Computed values

| compound | symmetry | system | method | largest C–ligand distance in the first coordination shell [Å] | out-of-plane strain normal to (010) [%] |
|---|---|---|---|---|---|
| C2H7N3O2 | P-1 | -2.4% biaxial strain in the (010) plane | HSE06+D3 | 1.095 | 2.336 |